HSE06 on r²SCAN geometries predicts that Si migration by the vacancy mechanism in WC (P-6m2) (on W's site, paired with a vacancy of W) (remark: not checked against measurements; a hybrid on so coarse a k-mesh is unreliable in a metal; activation energies built on it missed their lab check) has a migration energy in the (001) plane of 3.46 eV.
RPBE gives the Si vacancy on the Pd/Si-terminated (101̄0) surface of Fe₂P-type Pd₂Si (bulk-terminated, minimum-surface-energy termination) (remark: the same calculation in r2SCAN missed its lab check on pure metals' adatoms; the crystal distorts easily, so it may depend on the cell) a hopping barrier along [001] of 1.31 eV and an effective diffusion barrier along [001], formation energy plus migration barrier, stoichiometric crystal at 300 °C of 1.73 eV.
RPBE predicts that substitutional La on the Si sublattice paired with a single Si vacancy in LaSi₂ (No. 141) (remark: the same calculation in r2SCAN missed its lab check on diffusion in compounds) has an activation energy for migration within the ab plane of 2.54 eV, an activation energy for diffusion in the basal plane (formation + migration), stoichiometric crystal at 300 °C of 6.65 eV, a diffusion barrier within the basal plane with the lowest metastable state along the pathway as the energy zero of 1.72 eV, an activation energy for migration along [001] of 2.54 eV, an activation enthalpy for diffusion parallel to c, ΔHf + ΔHm, at stoichiometry and 300 °C of 6.65 eV and a migration energy along c, referenced to the lowest-energy metastable state on the migration path of 1.72 eV.
DFT-PBEsol predicts that V_CaV_Si in CaSi₂ (No. 166) (remark: the same calculation in r2SCAN missed its lab check on diffusion in compounds; a lower path may exist) has an activation energy for migration along [001] of 3.08 eV and an activation enthalpy for diffusion parallel to c, ΔHf + ΔHm, at stoichiometry and 300 °C of 5.35 eV.